Formula	Space group	System	Functional	Remark	HSE06 conduction band offset at the most stable surface relative to Si [eV]	HSE06 hole injection barrier from silicon at the most stable surface [eV]	min(CBO, VBO) vs. Si (HSE06) [eV]
(001)-oriented monoclinic Rb4Bi2Si2O7(CO3)2 surface	C2, No. 5	against: Si	band alignment (HSE06, as a correction to r2SCAN+rVV10)	-	4.35	-0.16	-0.16
(01-12)-oriented rhombohedral CaSnF6 surface	R-3, No. 148	against: Si	band alignment (HSE06, as a correction to r2SCAN+rVV10)	-	0.70	6.27	0.70
Hf2TiGeO8	I-4	(001) surface, against: Si	band alignment (HSE06, as a correction to r2SCAN+rVV10)	-	0.61	3.27	0.61
(100)-oriented NaCl-type lithium iodide surface	-	against: Si	band alignment (HSE06, as a correction to r2SCAN+rVV10)	-	3.17	1.00	1.00
(001)-oriented tetragonal CaMg5Ni2O8 surface	I4/mmm, No. 139	against: Si	band alignment (HSE06, as a correction to r2SCAN+U+rVV10)	from the mean of two faces 0.6 eV apart	3.66	-0.03	-0.03
Cd(OH)F	P212121	(010) surface, against: Si	band alignment (HSE06, as a correction to r2SCAN+rVV10)	edges about 1.0 eV higher on a face of like energy	0.00	2.68	0.00